Formula, System, Theory, Remark, "log10(θ) at adsorption-desorption equilibrium for the intact molecule, 250 °C, reactions ignored"
α-cristobalite SiO2(101) with 4.9 Si-H per nm², "HfCl4 adsorbed, 1.63 nm² cell, gas at 10 Pa", transition-state theory on HSE06-D3(BJ)//r2SCAN+rVV10, not checked against measurements, -7.8